Calculated properties

HSE06 gives As-site Bi (BiAs) in tetragonal BaNbNiAs$_2$ (I$\bar{4}$m2) (1-in-10 replacement) a density of states within about 0.4 eV of the Fermi energy of 0.500 states/eV per atom.
MACE-MPA-0 (machine-learned potential) predicts that orthorhombic Mg$_2$PtS$_4$ (Imma) has a Debye temperature derived from elastic moduli of 271.1 K.
PBEsol gives FePt2Ni6 (C2/m) a density of states within about 0.2 eV of the Fermi energy of 1.186 states/eV per atom, a spin polarisation in the vicinity of the Fermi level of -52.04 % and a max. atomic spin moment m$_s$ of 2.864 μ_B.
r2SCAN+SOC predicts that tetragonal Ba$_2$MgAu (P4/mmm) (remark: doubtful) has an average Fermi velocity of 3.696 10⁵ m/s.
TM predicts that tetragonal MgCd$_4$S$_3$Te$_2$(100) (I$\bar{4}$m2) (6.5 Å thick layer) has a calculated energy band gap of 1.37 eV.
PBEsol gives monoclinic InGaAsSb(010) (Cm) (10.8 Å thick layer) a conduction band minimum below the vacuum level of 4.11 eV.
r2SCAN gives Si-site Sb (SbSi) in orthorhombic UOs$_2$Si$_2$ (Fmmm) (1-in-16 replacement) a density of states within about 0.4 eV of the Fermi energy of 0.576 states/eV per atom, a net magnetic moment of the simulation cell (spin only) of 0.057 μ_B and a max. atomic spin moment m$_s$ of 2.197 μ_B.
r2SCAN+SOC predicts that Zn-site Ga (GaZn) in trigonal CaMgZn$_2$Al$_2$ (P$\bar{3}$m1) (1-in-12 replacement) has a ΔE$_{sub}$ of -0.23 eV.
PBEsol predicts that monoclinic Hg$_2$Al$_3$GaSe$_4$ (Cm) has a formation energy per atom of -0.46 eV/atom.
HSE06 gives rhombohedral CdAl$_4$As$_4$Se(11$\bar{2}$0) (R3m) (4.0 Å thick layer) a valence band maximum below the vacuum level of 6.14 eV.
WC gives WC-type RuB(11$\bar{2}$0) (5.7 Å thick layer) a density of states within about 0.2 eV of the Fermi energy of 0.632 states/eV per atom.
PBEsol predicts that cubic Ti$_6$In$_2$N(111) (Fm$\bar{3}$m) (14.3 Å thick layer) has a density of states within about 0.2 eV of the Fermi energy of 1.413 states/eV per atom.